tetragonal AgIn5Y (P4/mmm), point defect Cu(Ag), 1 out of 4 | PET-OMat-S (machine-learned potential) | ΔE_sub: 0.1 eV
tetragonal Ru2Si2Zr(100) (I4/mmm), 6.1 Å slab | HSE06 | mean density of states in a window of roughly ±0.2 eV centred on E_F: 0.433 states/eV per atom
BeZnSe2 (Pmn21), (100) surface, 9.5 Å film | LDA (remark: doubtful: it includes the strain energy of another functional's geometry) | surface energy per unit area: 0.6 J/m²
HfW3N2 (P4mm) | HSE06 | ΔE_f: -0.6 eV/atom
monoclinic CdPb3S5Sn (Cm), point defect V(Pb)^{0} (site 2 of 3), 30-atom supercell | HSE06 | calculated widest band gap in the vicinity of the Fermi level: 1.160 eV | calculated energy gap between occupied and unoccupied states: 1.160 eV
cubic Ag3CrSe4 (P-43m), point defect Zn(Ag), 1 out of 12 | HSE06 | total magnetization of the cell: 5.39 μB | largest local spin magnetic moment μ_spin: 2.613 μB
Cd2Hg3S3Se2 (Imm2), neutral Li interstitial, 30-atom cell | HSE06 | calculated widest band gap in the vicinity of the Fermi level: 0.634 eV | calculated energy gap between occupied and unoccupied states: 0.000 eV
hexagonal IrLa6Sn2(10-10) (P-62m), 14.7 Å slab | r²SCAN | mean density of states in a window of roughly ±0.2 eV centred on E_F: 1.056 states/eV per atom